* the coincidence interface of Cu(111) with N-terminated TiN(111), matched at 4:3 surface cells, rotated by 30°, TiN strained by -2.4% and -2.4%: r²SCAN+rVV10 (remark: not checked against measurements; an idealized interface) energy per unit area to cleave the Cu just behind its interfacial layer 4.06 J m-2